DFT results

Sc2Pd5Ag (Pbam) / r2SCAN meta-GGA / Sc 3d contribution to N(E_F) in states per eV per Sc atom 0.31 / Pd 4d contribution to N(E_F) in states per eV per Pd atom 0.045 / Ag 4d contribution to N(E_F) in states per eV per Ag atom 0.011
Cu3Zn4Ga (Pmma) / r2SCAN meta-GGA / Cu 3d contribution to N(E_F) in states per eV per Cu atom 0.069 / Zn 3d contribution to N(E_F) in states per eV per Zn atom 0.007 / Ga 4s contribution to N(E_F) in states per eV per Ga atom 0.050 / Ga 4p contribution to N(E_F) in states per eV per Ga atom 0.33
LiPaZrSe4 (Imma) / r2SCAN+rVV10 / formation energy from the elements -1.53 eV/atom
Zr6CI12 (R-3) / r2SCAN+rVV10 shifted to the HSE06 gap / ordinary-ray index of refraction at a wavelength of 589 nm 3.27 / refractive index n_c at 589 nm 3.16
TaMnFe4 (F-43m) / r2SCAN meta-GGA / atomic volume 13.0 Å³ per atom
BaSrAu2Ga2 (P-3m1) / r2SCAN meta-GGA / shear modulus μ 15.4 GPa / tensile modulus 41.9 GPa / lateral contraction ratio ν 0.36 / mass per unit volume 7.83 g/cc / bulk modulus B 45.7 GPa / universal anisotropy index A^U 0.45
SrLaAgTeSe2 (Cmcm) / r2SCAN+rVV10 / mean Bader atomic volume of silver 21.6 Å3 / mean Bader atomic volume of strontium 20.7 Å3 / mean Bader atomic volume of lanthanum 22.1 Å3 / mean Bader atomic volume of tellurium 40.7 Å3 / mean Bader atomic volume of selenium 37.0 Å3
Cs2Cu3CoF10 (P-1) / r2SCAN+U / hull distance 1 meV per atom / mass per unit volume 4.74 g/cc